Computed values

| Compound | System | Method | out-of-plane kinetic energy of the carbon atom at 35.49 fs [eV] | out-of-plane kinetic energy of the carbon atom at 47.46 fs [eV] | out-of-plane kinetic energy of the carbon atom at 60.97 fs [eV] | out-of-plane kinetic energy of the carbon atom at 77.66 fs [eV] |
|---|---|---|---|---|---|---|
| 4H-SiC(0001), with one H on each top Si atom | recoil ejection of C from the surface, kick 25° from the outward normal at a random open azimuth to the C atom, which has 4 C-Si bonds to the surface and lies 2.10 Å below the highest atom, 0.98 nm² cell at 0 K, one trajectory after a recoil of 19.69 eV | r2SCAN molecular dynamics | 1.53 | 0.93 | 0.64 | 0.49 |